At the rev-vdW-DF2 level, CHOH on CH2CHCHCH2-precovered Ru(0001) (2.0 CH2CHCHCH2/nm²) (1.02 nm² cell) (remark: an adsorbed state may be short-lived) shows a net QTAIM charge on the adsorbate of -0.47 e, a ΔΦ (after minus before adsorption) of -0.14 eV and a highest adsorbate normal-mode frequency (harmonic approximation) of 3469 cm-1.
At the r²SCAN+rVV10 level, the C2H6/In0.5Ga0.5As(110) adsorption system with a bare substrate (coverage 0.69 per nm², intact) (remark: the alloy is an ordered stand-in) shows a net atoms-in-molecules (Bader) charge on the adsorbate of -0.02 e and a ΔE_vac on adsorption of -0.16 eV.
At the r²SCAN+rVV10 level, WF6 adsorbed on Ge(111), with one Cl on each top Ge atom (coverage 0.80 per nm², intact) shows a net atoms-in-molecules (Bader) charge on the adsorbate of -0.02 e and a ΔE_vac on adsorption of 0.02 eV.
At the rev-vdW-DF2 level, OH adsorbed on Rh(111) precovered with 1.3 (Cp) per nm² (1.57 nm² cell) shows a net QTAIM charge on the adsorbate of -0.46 e, a ΔΦ (after minus before adsorption) of -0.03 eV and a highest adsorbate normal-mode frequency (harmonic approximation) of 3543 cm-1.
At the rev-vdW-DF2 level, SiH3SiH2SiH2 adsorbed on Co/Si-terminated CoSi(100) precovered with 4.3 PF3 per nm² (1.17 nm² cell) (remark: an adsorbed state may be short-lived) shows a net QTAIM charge on the adsorbate of 0.16 e, a ΔΦ (after minus before adsorption) of -0.04 eV and a highest adsorbate normal-mode frequency (harmonic approximation) of 2175 cm-1.
According to rev-vdW-DF2, chd adsorbed on Mo(110) precovered with 1.7 PhEt per nm² (1.75 nm² cell, PhEt: ethylbenzene, chd: 1,3-cyclohexadiene) (remark: the search may have missed a lower arrangement of the layer) has a net QTAIM charge on the adsorbate of -1.05 e, a ΔΦ (after minus before adsorption) of -0.13 eV and a highest adsorbate normal-mode frequency (harmonic approximation) of 3042 cm-1.
According to rev-vdW-DF2, CH3/acac-covered CoSi2(111) (Si-terminated, 3.4 acac/nm²) (1.49 nm² cell, acac: acetylacetonate) (remark: the surface itself rearranges; the layer rearranges into a higher form than its reference, and a lower one may exist; the layer has a lower arrangement that the search missed) has a net QTAIM charge on the adsorbate of -0.66 e, a ΔΦ (after minus before adsorption) of -0.33 eV and a highest adsorbate normal-mode frequency (harmonic approximation) of 3050 cm-1.
At the rev-vdW-DF2 level, SiHI2 adsorbate on tetragonal WSi2(112) (Si termination) precovered with CH at 6.4 nm⁻² (1.24 nm² cell) (remark: the surface itself rearranges; the layer rearranges into a higher form than its reference, and a lower one may exist) shows a net QTAIM charge on the adsorbate of -0.24 e, a ΔΦ (after minus before adsorption) of 0.46 eV and a highest adsorbate normal-mode frequency (harmonic approximation) of 2115 cm-1.